Computed values

| Compound | Symmetry | Method | Mean Bader basin volume (Li) [Å³] | Mean Bader basin volume (Be) [Å³] | Mean Bader basin volume (B) [Å³] |
|---|---|---|---|---|---|
| LiBeB14 | Imma, orthorhombic | r2SCAN | 3.5 | 1.7 | 8.1 |